compound; system; functional; result
the intermediate in the aqueous cleavage of the Ge-Ge bond of GeH2(GeH3)-GeH3 (a cluster model of germanium) by OH⁻; "3 further explicit waters, etchant at 1 mol/L, direct path with no adduct; at this point: with the bond broken and a new group on the center"; ωB97M-V/SMD//B3LYP-D4; "intrinsic atomic orbital charge on the central Ge 0.69 e; intrinsic atomic orbital charge on the leaving Ge -0.41 e; Ge-O Wiberg bond order (new bond) 0.73"
third transition state in the aqueous oxidation of the Ge-Si bond of Ge(OH)3-SiH3 (a cluster model of SiGe) by H2O2; "3 further explicit waters, etchant at 1 mol/L, multistep oxidation; at this point: Si-O forms and H transfer"; ωB97M-V/SMD//B3LYP-D4; "intrinsic atomic orbital charge on the central Ge 0.86 e; intrinsic atomic orbital charge on the leaving Si 0.99 e"
third intermediate in the aqueous oxidation of the Ge-Si bond of Ge(OH)3-SiH3 (a cluster model of SiGe) by peracetic acid; "3 further explicit waters, etchant at 1 mol/L, multistep oxidation; at this point: with the bond broken and nothing in its place"; ωB97M-V/SMD//B3LYP-D4; "intrinsic atomic orbital charge on the central Ge 0.86 e; intrinsic atomic orbital charge on the leaving Si 1.01 e"
second intermediate in the aqueous oxidation of the Ge-Si bond of Ge(SiH3)(OH)2-SiH3 (a cluster model of SiGe) by H2O2 with F⁻; "3 further explicit waters, etchant at 1 mol/L, its parts already together, multistep oxidation; at this point: with the bond broken and nothing in its place"; ωB97M-V/SMD//B3LYP-D4; "intrinsic atomic orbital charge on the central Ge 0.41 e; intrinsic atomic orbital charge on the leaving Si 1.07 e"
second transition state in the aqueous cleavage of the Ge-Ge bond of GeH(GeH3)(SiH3)-GeH3 (a cluster model of SiGe) by OH⁻; "3 further explicit waters, etchant at 1 mol/L, direct path with no adduct; at this point: H transfer"; ωB97M-V/SMD//B3LYP-D4; "intrinsic atomic orbital charge on the central Ge 0.51 e; intrinsic atomic orbital charge on the leaving Ge -0.04 e"
third transition state in the aqueous cleavage of the Ge-Ge bond of GeH(GeH3)F-GeH3 (a cluster model of germanium) by HF; "3 further explicit waters, etchant at 1 mol/L, associative path; at this point: 2 H transfers"; ωB97M-V/SMD//B3LYP-D4; "intrinsic atomic orbital charge on the central Ge 1.14 e; intrinsic atomic orbital charge on the leaving Ge -0.36 e"
fourth transition state in the aqueous cleavage of the Ge-Ge bond of GeH(OH)2-GeH3 (a cluster model of germanium) by F⁻; "3 further explicit waters, etchant at 1 mol/L, associative path; at this point: H transfer"; ωB97M-V/SMD//B3LYP-D4; "intrinsic atomic orbital charge on the central Ge 1.50 e; intrinsic atomic orbital charge on the leaving Ge -0.12 e"
intermediate in the aqueous cleavage of the Ge-H bond of GeH(GeH3)2-H (a cluster model of germanium) by OH⁻ with N(CH3)4⁺; "3 further explicit waters, etchant at 1 mol/L, its parts already together, direct path with no adduct; at this point: with the bond broken and a new group on the center"; ωB97M-V/SMD//B3LYP-D4; "intrinsic atomic orbital charge on the central Ge 0.56 e; intrinsic atomic orbital charge on the leaving H -0.59 e; Ge-O Wiberg bond order (new bond) 0.75"
second intermediate in the aqueous cleavage of the Ge-H bond of Ge(OH)3-H by OH⁻; "3 further explicit waters, etchant at 1 mol/L, associative path; at this point: with the bond broken and a new group on the center"; ωB97M-V/SMD//B3LYP-D4; "intrinsic atomic orbital charge on the central Ge 1.77 e; intrinsic atomic orbital charge on the leaving H -0.53 e"
fourth intermediate in the aqueous oxidation of the Ge-Sn bond of GeF3-SnH3 (a cluster model of GeSn) by H2O2; "3 further explicit waters, etchant at 1 mol/L, multistep oxidation; at this point: with the bond broken and nothing in its place"; ωB97M-V/SMD//B3LYP-D4; "intrinsic atomic orbital charge on the central Ge 1.00 e; intrinsic atomic orbital charge on the leaving Sn 1.09 e"